Simulation summary

Compound, Symmetry, Case, Theory, Remark, Surface energy per unit area [J m⁻²]
Ge3SSeTe, Cm, "(010) surface, 4.0 Å film", PET-OMat-S (machine-learned potential), -, 0.18
hexagonal Al1 Ba3 N3(0001) slab, P6_3/m, thickness t = 11.1 Å, DFT-HSE06, doubtful: it includes the strain energy of another functional's geometry, 0.40
rhombohedral F3 Hg1 Na1(11-20) slab, R3c, thickness t = 11.7 Å, DFT-r2SCAN, -, 0.36
FeCo4Pt, P6/mmm, "(10-10) surface, 13.8 Å film", DFT-HSE06, doubtful: it includes the strain energy of another functional's geometry, 1.81
LiAlH4, I41/a, "(001) surface, 7.8 Å film", PET-OMAD-S (machine-learned potential), -, 0.24
tetragonal N3 Y4(100) slab, I4/mmm, thickness t = 4.9 Å, DFT-HSE06, doubtful: it includes the strain energy of another functional's geometry, 0.96
orthorhombic Cu1 Hg1 I1 S1(010) slab, Pna2_1, thickness t = 4.2 Å, GAM, doubtful: it includes the strain energy of another functional's geometry, 0.08
tetragonal Hf1 O4 W1(100) slab, P4/nmm, thickness t = 7.1 Å, PET-OMat-S (machine-learned potential), "doubtful: the cells may differ in a second way, such as a distortion that only some of them made, so their differences needn't come from the stated change", 1.39
monoclinic Cs2 S4 Sr1 Zn2(010) slab, C2/m, thickness t = 4.1 Å, r2SCAN+D3(BJ)-ATM, -, 0.54
Ba2PtNi, R3m, "(11-20) surface, 6.5 Å film", MACE-MPA-0 (machine-learned potential), -, 0.45
hexagonal Cr1 Rh3(0001) slab, P6_3/mmc, thickness t = 8.4 Å, DFT-r2SCAN, doubtful, 2.15
tetragonal As4 Ge1 Sn1 Zn2(100) slab, I-4, thickness t = 11.5 Å, DFT-PBEsol, -, 0.83